With DFT (r2SCAN), we obtain for the (1 1 0) surface of Ga4GeAs3 (P-43m) a surface energy of 0.69 J/m2. Calculations on the (10-10) surface of D019 PtCo3 with DFT (r2SCAN) yield a surface energy of 2.10 J/m2.